{"compound": "5L-WSe2 in the AbA/BaB/AcA/BaB/AbA stacking configuration", "system": "stacking order: bottom → top, anions: uppercase", "method": "r2SCAN+rVV10", "remark": "not checked against measurements", "valence band maximum at the Γ point with respect to the top-surface vacuum level [eV]": -5.047, "contribution of layer 1 from the bottom to the valence band maximum [%]": 4, "contribution of layer 2 from the bottom to the valence band maximum [%]": 24, "contribution of layer 3 from the bottom to the valence band maximum [%]": 42, "contribution of layer 4 from the bottom to the valence band maximum [%]": 24, "contribution of layer 5 from the bottom to the valence band maximum [%]": 4}
{"compound": "bcc Mo", "system": "sulfur on a lattice site", "method": "RPBE", "remark": "the same calculation in PBEsol missed its lab check", "algebraically smallest eigenvalue of P_ij, the elastic dipole tensor (positive if the crystal expands) [eV]": -4.3, "intermediate eigenvalue of the elastic dipole tensor (positive for lattice expansion) [eV]": -3.7, "highest principal component of the elastic dipole tensor, P_max (positive for expansion of the host) [eV]": -3.7}
{"compound": "amorphous InGaZnO4", "system": "O atom (of a hydroxyl; neighbours Zn at 1.97 Å (which has 4 O), Zn at 2.15 Å (5 O), Ga at 2.18 Å (6 O); H at 0.983 Å; 0.98 Å from the defect) at interstitial H (charge -1; as a hydroxyl; nearest metals Zn at 2.5 Å, Ga at 2.6 Å, Ga at 2.6 Å, Zn at 2.7 Å and In at 3.0 Å)", "method": "HSE06 on r2SCAN geometries", "remark": "such values missed their lab check; a learned potential made the glass; it may ionize in a larger cell; metals trap two of the electrons, and in HSE06 such forms are almost never as stable as charge +1; includes a lasting rearrangement of the glass", "NQCC C_Q for ¹⁷O [MHz]": -4.66, "asymmetry η_Q of the quadrupole coupling tensor": 0.79}
{"compound": "Zn/h-BN free-standing monolayer with a pentagon-heptagon grain boundary, tilt angle 21.8°, homoelemental B-B bonds (one Zn atom)", "method": "rev-vdW-DF2 on r2SCAN+rVV10 geometries", "remark": "the same calculation in r2SCAN+rVV10 missed its lab check", "E_sheet + E_free atom − E_sheet+atom at the most stable site [eV]": 0.15, "energy at the top of the pass-through barrier, relative to the atom far from the sheet [eV]": 4.95, "energy relative to an adatom on the pristine sheet at its deepest site [eV]": -0.03, "energy at the through-sheet saddle point with respect to an adatom on the defect-free sheet [eV]": 5.07}
{"compound": "one Cl atom replacing one O atom in amorphous In-Ga oxide (In:Ga atomic ratio 2:1)", "system": "on the oxygen site formerly bound to gallium at 1.85 and 2.23 Å and to indium at 2.17 and 2.18 Å", "method": "HSE06 (relaxed in HSE06)", "remark": "a learned potential made the glass; not checked against measurements; one site in one model", "(+1/-1) defect level below the bottom of the conduction band [eV]": -0.82}
{"compound": "substitutional N at the O site with added H near the interface between amorphous Al2O3 and bixbyite In2O3(001)", "system": "distance to interface 1: 0.1 Å, bixbyite In2O3 side", "method": "HSE06", "remark": "one site in one model; the passivant doesn't stay bonded at the defect; this method missed its lab check", "Fermi contact coupling of 17O at the atom carrying the most spin, charge state +4 [MHz]": -40.1}
{"compound": "Rh", "space_group": "Fm-3m", "system": "Rh divacancy", "method": "r2SCAN", "remark": "not checked against measurements", "binding energy (positive means attraction) for 2 × Rh vacancy [eV]": 0.04}
{"compound": "Cu2O(100) with a bridging OH density of 5.6 nm⁻², as a model of the native oxide on Cu", "system": "reaction HfCl4 → HfCl3* + Cl* at a full inhibitor layer of acetylacetone (enol) (bound by Hacac + OH* → C5H7O2* + H2O; 2.8 per nm²), 1.43 nm² periodic slab, gas held at 10 Pa", "method": "transition-state theory on r2SCAN+rVV10", "remark": "not checked against measurements; from a constrained structure, not a true saddle; the top may be a constrained point on the way into the layer; with estimated vibrations", "log10 A (s⁻¹), reaction from the adsorbed state, 250 °C": 12.3, "log10 of the forward rate constant from the adsorbed state (s⁻¹) at 250 °C": 9.8}
{"compound": "amorphous In-Ga-Zn-O (In:Ga:Zn = 1:1:2)", "system": "Ga atom (with a share of the trapped electrons; neighbours O at 1.90, 1.93 and 2.14 Å; nearest metal Ga at 2.55 Å; 1.46 Å from the defect) at an O vacancy (charge 0; the missing O was bonded to 2 Ga and 1 Zn; nearest metals Ga at 1.5 Å, Ga at 1.8 Å, Ga at 3.2 Å, Zn at 3.3 Å and Zn at 3.4 Å)", "method": "r2SCAN", "remark": "not checked against measurements; a learned potential made the glass; includes a lasting rearrangement of the glass; with the core hole its sign may differ", "Ga 1s BE shift (initial state only) vs. mean Ga BE of the defect-free film [eV]": 0.38, "Ga 1s binding energy shift in the initial-state approximation, relative to the same atom without the defect [eV]": 0.19}
{"compound": "bulk AlF3", "space_group": "R-3c", "system": "etch reaction AlF3(s) + 3 Hhfac(g) → Al(hfac)3(g) + 3 HF(g)", "method": "HSE06-D3(BJ)//r2SCAN+rVV10", "remark": "only r2SCAN+rVV10 has a lab check's verdict", "overall reaction energy per atom removed [eV]": 1.67}
{"compound": "clean (001) surface of silicon with 2×1 periodicity", "system": "reaction GaCl(g) → GaCl* (adsorption of a growth species), surface cell area 2.36 nm²", "method": "r2SCAN+rVV10", "remark": "not checked against measurements", "energy change on adsorption ΔE [eV]": -1.74}
{"compound": "dissociative electron attachment to gas-phase BiOF yielding F⁻ and BiO", "method": "CCSD(T)//ωB97X-D3(BJ)", "remark": "not checked against measurements", "thermodynamic energy threshold E_thr at 0 K [eV]": 0.60}
{"compound": "amorphous In-Ga-Zn-O (In:Ga:Zn = 1:3:6)", "system": "O atom (neighbours Zn at 1.91 Å (which has 4 O), Zn at 1.95 Å (4 O), Zn at 2.08 Å (5 O), In at 2.15 Å (5 O); 4.81 Å from the defect) at interstitial H (charge 0; as H on metal; nearest metals Zn at 1.7 Å, Zn at 1.7 Å, Zn at 2.6 Å, Zn at 3.3 Å and Ga at 3.4 Å)", "method": "LAK on r2SCAN geometries", "remark": "a learned potential made the glass; the structure isn't a minimum in HSE06; this form is never the stable one in HSE06", "¹⁷O isotropic hyperfine coupling constant [MHz]": -21.1, "¹⁷O hyperfine principal value (smallest in magnitude) [MHz]": -4.9, "intermediate-magnitude ¹⁷O A-tensor principal component [MHz]": -5.1, "largest-magnitude ¹⁷O A-tensor principal component [MHz]": -53.2}
{"compound": "gas-phase dissociative ionization e⁻ + Mo(CO)3(CNMe) → Mo(CO)2(CNMe)⁺ + CO + 2 e⁻", "system": "CNMe: methyl isocyanide", "method": "PBE0-D3(BJ)//ωB97X-D3(BJ)", "remark": "not checked against measurements; a ground state's spin is unsure", "thermodynamic energy threshold E_thr at 0 K [eV]": 8.85}
{"compound": "MgO", "space_group": "Fm-3m", "system": "Pd on Mg's site, in its lowest form at each charge", "method": "DD-r2SCAN", "remark": "the supercell may bias an open shell's anisotropy; not checked against measurements", "(dE_f/dε_∥)_min over orientations, (001) biaxial strain, tension positive, q = +1, E_F = E_VBM [meV/%]": -86, "largest (most positive) strain derivative of the formation energy among defect orientations, (001) biaxial tension, charge state +1, Fermi level at the valence band maximum [meV/%]": 15, "strain derivative of the defect formation energy for uniaxial stress along [110] (tensile strain positive), charge state +1, E_F at the VBM, minimum over defect orientations [meV/%]": -40, "strain coefficient of the formation energy (tension positive) for uniaxial loading along [110] with free lateral relaxation, most positive over orientations, charge +1, Fermi level at E_V [meV/%]": 7}
{"compound": "saturated AlN(10-10) with one Al–NH2 bond per topmost Al and one N–H bond per topmost N", "system": "band of the antisymmetric N-H stretch of weakly hydrogen-bonded NH2 bonded to Al (3 modes per cell) at the reacting site after the step N-H* + HfCl4 → N-HfCl3* + HCl, 0.9 nm² supercell", "method": "PBEsol", "remark": "the product may have lower forms", "average bond length for the stretching mode [angstrom]": 1.025}